DFT results

| Formula | Case | Functional | Remark | TS bond length of the new H-Cl bond [angstrom] | TS bond length of the new Ti-O bond [angstrom] | Saddle-point distance R(O···H) of the bond broken in the reaction [angstrom] | Saddle-point distance R(Ti···Cl) of the bond broken in the reaction [angstrom] | Lower bound on the imaginary frequency of the transition state [1/cm] |
|---|---|---|---|---|---|---|---|---|
| hydroxylated α-cristobalite SiO2(101) (single silanols, 4.9 OH/nm²) | reaction In-O-H* + TiCl4 → In-O-TiCl3* + HCl (next cycle's ligand exchange; following O-H* + InMe3 → O-InMe2* + CH4 and then O-InMe2* + H2O → O-InMe(OH)* + CH4 and then O-InMe(OH)* + H2O → O-In(OH)2* + CH4; the grafted In is bonded to one O and one OH of the surface), computational cell spanning 1.63 nm^2 | r2SCAN+rVV10 | other bonds change too; the starting surface has a lower form | 1.62 | 1.83 | 1.15 | 3.15 | 200 |